Simulation summary

Formula & Symmetry & Case & Method & Remark & Solute-vacancy binding energy (positive if they attract) [eV] \\
\hline
Si2 Ti1 & Fddd & calcium diffusion via vacancies, replacing silicon, with a silicon-site vacancy as its partner, axes labelled in order of increasing length a, b, c & optB86b-vdW on r2SCAN geometries & not checked against measurements & 1.37 \\